{"formula": "NbNa2RbBr8", "sg": "P-1", "xc": "r2SCAN+rVV10", "magnitude of e²qQ/h at the Na site [MHz]": 2.96, "highest NQR transition frequency for Na [MHz]": 1.56, "electric field gradient V_zz at Nb [×10²¹ V/m²]": -5.06, "electric field gradient asymmetry η at the niobium nucleus": 0.90, "magnitude of e²qQ/h at the Nb site [MHz]": 39.1, "highest NQR transition frequency for Nb [MHz]": 6.07}
{"formula": "CaRb2GeI6", "sg": "Fm-3m", "xc": "r2SCAN+rVV10", "mean atoms-in-molecules (AIM) basin volume for Rb [Å^3]": 35.2, "mean atoms-in-molecules (AIM) basin volume for Ca [Å^3]": 14.0, "mean atoms-in-molecules (AIM) basin volume for Ge [Å^3]": 18.1, "mean atoms-in-molecules (AIM) basin volume for I [Å^3]": 54.2}